Calculated properties

monoclinic InGaAlSb2As [Cc] | HSE | mean distance from As to its 4 nearest neighbours 2.535 Å | mean distance from Sb to its 4 nearest neighbours 2.715 Å
monoclinic Zn3Ga3SbAs2S3 [Cm] | r²SCAN | mean distance from As to its 4 nearest neighbours 2.417 Å | mean distance from Sb to its 4 nearest neighbours 2.567 Å
monoclinic Cd3Sn3BiAs2Sb3 [Cm] | r²SCAN | mean distance from As to its 4 nearest neighbours 2.599 Å | mean distance from Bi to its 4 nearest neighbours 2.852 Å
triclinic Ru3As2P10 [P1] | HSE | mean distance from As to its 4 nearest neighbours 2.354 Å
triclinic InGaAl2AsPSb2 [P1] | HSE | mean distance from As to its 4 nearest neighbours 2.544 Å
monoclinic InAl3AsPSb2 [Cm] | HSE | mean distance from As to its 4 nearest neighbours 2.549 Å | mean distance from P to its 4 nearest neighbours 2.474 Å
orthorhombic In4NSbAs2 [Pmm2] | r²SCAN | mean distance from As to its 4 nearest neighbours 2.634 Å
triclinic Mg4SbAs7 [P1] | r²SCAN | mean distance from As to its 4 nearest neighbours 2.555 Å
monoclinic In5P2AsNSb [Cm] | r²SCAN | mean distance from As to its 4 nearest neighbours 2.636 Å | mean distance from N to its 4 nearest neighbours 2.261 Å